Calculated properties

Within vdW-DF-cx, Mg4SnSiO8 in F-43m is found to have a conduction-band effective mass of 0.31 m_0.
Within DFT (PBE), B2 N1 P1 in R3m, no. 160 (remark: doubtful: the gap is so narrow that the bands may be inverted) is found to have a conduction-band effective mass of 0.41 m_0.
Within PBEsol+U, Ag1 Na3 O2 in R-3c, no. 167 is found to have a conduction-band effective mass of 0.65 m_0.
Within optB88-vdW+U, Ba1 O6 Sr1 Ti1 Zr1 in Pmmm, no. 47 is found to have a conduction-band effective mass of 0.63 m_0.
Within DFT (PBEsol), Lu3 Ni4 Sb4 Y1 in P-43m, no. 215 (remark: doubtful: the gap is so narrow that the bands may be inverted) is found to have a conduction-band effective mass of 0.71 m_0.
A 2D sheet of ordered In0.5Ga0.5S in R3m, no. 160 (3 layers) was studied in DFT (PBEsol), where its conduction-band effective mass equals 0.21 m_0.
Within RPBE, La1 O14 Sc1 Si4 Y2 in C2, no. 5 is found to have a conduction-band effective mass of 3.07 m_0.
Within optB88-vdW, AlCl3 (aluminum chloride) in C2/m, no. 12 is found to have a conduction-band effective mass of 1.00 m_0.
Within PBE+D3(BJ)-ATM, ordered InSe0.5S0.5 in P-3m1, no. 164 is found to have a conduction-band effective mass of 0.10 m_0.
Within DFT (PBE), Ge1 O6 S2 in P21/c, no. 14 is found to have a conduction-band effective mass of 0.67 m_0.
Within DFT (PBEsol), Ba1 O6 Pb1 Ti2 in I4mm, no. 107 (remark: doubtful) is found to have a conduction-band effective mass of 0.68 m_0.
Within WC, a 2D sheet of Mo1 S1 Se2 Te3 W2 is found to have a conduction-band effective mass of 0.45 m_0.
A sheet of NbSeSBr2 in C2/m (1 layer) was studied in r²SCAN+D3(BJ), where its conduction-band effective mass equals 0.85 m_0.
Br2 Cs1 I4 Rb1 Sn1 in Cm, no. 8 was studied in DFT (PBE), where its conduction-band effective mass equals 0.44 m_0.
Within DFT (PBEsol), Al6 As2 P1 Sb3 in Cm, no. 8 is found to have a conduction-band effective mass of 0.10 m_0.
Bi1 S3 Sb3 Te3 in Cm, no. 8 was studied in PBE+D3(BJ), where its conduction-band effective mass equals 0.21 m_0.
Within DFT (PBEsol), Ga4AlP5 in I-4 is found to have a conduction-band effective mass of 0.33 m_0.
Within revPBE+D3(BJ), Al1 Ga1 In2 O6 in R3, no. 146 is found to have a conduction-band effective mass of 0.23 m_0.
Li2 Nb1 O6 Ta1 in C2, no. 5 was studied in DFT-LDA, where its conduction-band effective mass equals 1.31 m_0.
In2Al8P5Sb2As3 in Cm was studied in DFT (r2SCAN), where its conduction-band effective mass equals 0.34 m_0.
Within DFT-LDA, a 2D sheet of Ge2 S5 Sb1 Sc1 in P3m1, no. 156 (1 layer) is found to have a conduction-band effective mass of 1.44 m_0.
Ge1 Se1 Sn1 Te1 in Pmc21, no. 26 was studied in DFT (PBE) (remark: doubtful), where its conduction-band effective mass equals 0.18 m_0.
Within DFT (r2SCAN), Cd1 Pb3 S1 Se1 Te2 in P1, no. 1 (remark: doubtful) is found to have a conduction-band effective mass of 0.20 m_0.
Al1 Ga1 O6 Y2 in R-3, no. 148 was studied in BLYP, where its conduction-band effective mass equals 0.55 m_0.
Within PBE+D3(BJ), O6 Sn5 Zn1 in Pm, no. 6 is found to have a conduction-band effective mass of 0.39 m_0.
Pt2 S7 Se1 Sn2 in Cm, no. 8 was studied in r²SCAN+D3(BJ), where its conduction-band effective mass equals 0.52 m_0.
Within DFT (r2SCAN), ordered AlAs0.5P0.5 in Cm, no. 8 (remark: doubtful) is found to have a conduction-band effective mass of 0.36 m_0.
A 2D sheet of Pt1 S2 Se2 Sn1 in P2/m, no. 10 (2 layers) was studied in DFT-LDA, where its conduction-band effective mass equals 1.28 m_0.
Within DFT (PBEsol), ordered Mg0.8Zn0.2O in C2/m, no. 12 is found to have a conduction-band effective mass of 0.32 m_0.
A 2D sheet of S1 Se2 Te1 W2 in Cm, no. 8 (2 layers) was studied in DFT-LDA, where its conduction-band effective mass equals 0.45 m_0.
C1 Ca2 O6 Si1 in R32, no. 155 was studied in DFT (PBE), where its conduction-band effective mass equals 0.72 m_0.
Within DFT (PBEsol), Ga3 In1 N6 Y2 in P31m, no. 157 is found to have a conduction-band effective mass of 0.16 m_0.